First-principles data

Crystal, Space group, Method, Result
orthorhombic Ta2NbAl9, #69, MACE-MPA-0 (machine-learned potential), energy of formation -0.37 eV/atom
orthorhombic YAl2GaN4, #65, DFT-PBE, hole mass (harmonic mean over directions) 0.619 m_e
trigonal ordered TiS1.25Se0.75, #156, PBE+D3(BJ), energy of formation -1.17 eV/atom
monoclinic Na2GeO2, #15, DFT-PBEsol, mean distance from the Na site to its 2 nearest neighbours 2.238 Å